{"compound": "Sr2GaNbO6", "space_group": "I4/m", "system": "lithium substituting for strontium (Li(Sr))", "method": "r²SCAN with HSE06 band edges", "remark": "further charges may be stable", "transition level above valence band (0/-1) [eV]": 0.68, "transition level below conduction band (0/-1) [eV]": 4.28}
{"compound": "AgCdInS3", "space_group": "Cm", "system": "yttrium substituting for cadmium (Y(Cd))", "method": "r²SCAN+rVV10 with HSE06 band edges", "transition level above valence band (+1/0) [eV]": 1.23, "transition level below conduction band (+1/0) [eV]": 0.02}
{"compound": "BaSb2Se4", "space_group": "P21/c", "system": "selenium self-interstitial (Se(i))", "method": "r²SCAN+rVV10 with HSE06 band edges", "remark": "further charges may be stable", "transition level above valence band (0/-2) [eV]": 1.08, "transition level below conduction band (0/-2) [eV]": 0.57}
{"compound": "HfZrO4", "space_group": "Pc", "system": "yttrium–gallium complex (Y(Hf)–Ga(Hf)), an ordered alloy", "method": "HSE", "remark": "the host may rearrange around Ga_Hf–Y_Hf(0)", "transition level above valence band (0/-1) [eV]": 1.03, "transition level below conduction band (0/-1) [eV]": 4.56}
{"compound": "GaAlO3", "space_group": "Pna21", "system": "gallium self-interstitial (Ga(i))", "method": "r²SCAN with HSE06 band edges", "transition level above valence band (+1/0) [eV]": 5.26, "transition level below conduction band (+1/0) [eV]": 0.02}
{"compound": "KAsF6", "space_group": "R-3m", "system": "silicon substituting for arsenic (Si(As))", "method": "r²SCAN with HSE06 band edges", "remark": "further charges may be stable", "transition level above valence band (0/-1) [eV]": 3.96, "transition level below conduction band (0/-1) [eV]": 4.00}
{"compound": "α-Al2O3", "system": "aluminum monovacancy (V(Al))", "method": "PBE0", "remark": "the host may rearrange around v_Al(+1); v_Al can rearrange into a lower defect", "transition level above valence band (+1/0) [eV]": 1.48}
{"compound": "wurtzite BeSe", "system": "manganese substituting for beryllium (Mn(Be))", "method": "HSE", "transition level above valence band (0/-1) [eV]": 3.93, "transition level below conduction band (0/-1) [eV]": 0.19}
{"compound": "Cd5SeS4", "space_group": "R3m", "system": "selenium antisite on the cadmium site (Se(Cd)), site 3a at 0 0 0.8", "method": "r²SCAN+rVV10 with HSE06 band edges", "remark": "further charges may be stable", "transition level above valence band (+1/0) [eV]": 0.34, "transition level below conduction band (+1/0) [eV]": 1.37, "transition level above valence band (0/-1) [eV]": 1.54, "transition level below conduction band (0/-1) [eV]": 0.17, "transition level above valence band (-1/-2) [eV]": 1.66, "transition level below conduction band (-1/-2) [eV]": 0.05}
{"compound": "Hg2PBrCl", "space_group": "C2/m", "system": "sulfur substituting for chlorine (S(Cl))", "method": "r²SCAN+rVV10 with HSE06 band edges", "transition level above valence band (+3/+1) [eV]": 0.20, "transition level below conduction band (+3/+1) [eV]": 1.93, "transition level above valence band (+1/-1) [eV]": 0.75, "transition level below conduction band (+1/-1) [eV]": 1.39}
{"compound": "BaYAgTe3", "space_group": "Cmcm", "system": "potassium substituting for barium (K(Ba))", "method": "r²SCAN+rVV10 with HSE06 band edges", "transition level above valence band (0/-1) [eV]": 0.02, "transition level below conduction band (0/-1) [eV]": 1.34}
{"compound": "Ge3TeSe2", "space_group": "P3m1", "system": "germanium monovacancy (V(Ge)), site 1b at 1/3 2/3 0.32", "method": "HSE", "transition level above valence band (0/-1) [eV]": 0.00, "transition level below conduction band (0/-1) [eV]": 0.69, "transition level above valence band (-1/-2) [eV]": 0.00, "transition level below conduction band (-1/-2) [eV]": 0.69}
{"compound": "15R-ZnS", "space_group": "R3m", "system": "interstitial Zn", "method": "r²SCAN with HSE06 band edges", "transition level above valence band (+2/+1) [eV]": 2.25, "transition level below conduction band (+2/+1) [eV]": 1.17, "transition level above valence band (+1/0) [eV]": 2.36, "transition level below conduction band (+1/0) [eV]": 1.06}
{"compound": "CdGeP2 chalcopyrite", "system": "lithium substituting for cadmium (Li(Cd))", "method": "r²SCAN with HSE06 band edges", "transition level above valence band (0/-1) [eV]": 0.02, "transition level below conduction band (0/-1) [eV]": 1.65}
{"compound": "Sc2TeSe2", "space_group": "Immm", "system": "tellurium monovacancy (V(Te))", "method": "r²SCAN+rVV10 with HSE06 band edges", "remark": "further charges may be stable", "transition level above valence band (+2/+1) [eV]": 1.27, "transition level below conduction band (+2/+1) [eV]": 0.07, "transition level above valence band (+1/0) [eV]": 1.32, "transition level below conduction band (+1/0) [eV]": 0.02}
{"compound": "zinc-blende SiGe", "space_group": "F-43m", "system": "P on Si's site next to a vacancy of Ge, an ordered alloy", "method": "HSE", "remark": "P_Si–v_Ge(-1) can rearrange into a lower defect; P_Si–v_Ge(-2) can rearrange into a lower defect", "transition level above valence band (-1/-2) [eV]": 1.02, "transition level below conduction band (-1/-2) [eV]": 0.07}
{"compound": "Ca2CuZn2P3", "space_group": "P63/mmc", "system": "carbon substituting for phosphorus (C(P)), site 4f at 1/3 2/3 0.07", "method": "DD-RSH-CAM", "transition level above valence band (0/-1) [eV]": 0.02, "transition level below conduction band (0/-1) [eV]": 0.92}
{"compound": "Pb2B2O5", "space_group": "P1", "system": "oxygen monovacancy (V(O)), site 1a at 0.9 0.43 0.41", "method": "DD-RSH-CAM", "remark": "further charges may be stable", "transition level above valence band (+2/0) [eV]": 3.03, "transition level below conduction band (+2/0) [eV]": 1.68, "transition level above valence band (0/-2) [eV]": 4.06, "transition level below conduction band (0/-2) [eV]": 0.66}
{"compound": "monoclinic ZrO2", "space_group": "P21/c", "system": "Hf on Zr's site next to interstitial O", "method": "r²SCAN", "transition level above valence band (+2/0) [eV]": 0.25, "transition level above valence band (0/-2) [eV]": 1.64}
{"compound": "InAlN2", "space_group": "I-42d", "system": "oxygen substituting for nitrogen (O(N))", "method": "HSE", "transition level above valence band (+1/0) [eV]": 2.51, "transition level below conduction band (+1/0) [eV]": 0.03}
{"compound": "olivine-type Ca2SiS4", "system": "sulfur self-interstitial (S(i))", "method": "HSE", "remark": "further charges may be stable", "transition level above valence band (+2/0) [eV]": 0.74, "transition level below conduction band (+2/0) [eV]": 3.51, "transition level above valence band (0/-2) [eV]": 2.67, "transition level below conduction band (0/-2) [eV]": 1.58}
{"compound": "Ta6O13(TeO3)2", "space_group": "P63/m", "system": "tungsten substituting for tantalum (W(Ta))", "method": "DD-RSH-CAM", "transition level above valence band (+1/0) [eV]": 3.30, "transition level below conduction band (+1/0) [eV]": 1.98, "transition level above valence band (0/-1) [eV]": 4.11, "transition level below conduction band (0/-1) [eV]": 1.17}
{"compound": "perovskite YGaO3", "space_group": "Pnma", "system": "Mg on Y's site", "method": "DD-RSH-CAM", "transition level above valence band (0/-1) [eV]": 1.59, "transition level below conduction band (0/-1) [eV]": 5.41}
{"compound": "MgCN2", "space_group": "P63/mmc", "system": "magnesium self-interstitial (Mg(i))", "method": "HSE", "transition level above valence band (+2/+1) [eV]": 2.13, "transition level below conduction band (+2/+1) [eV]": 2.84}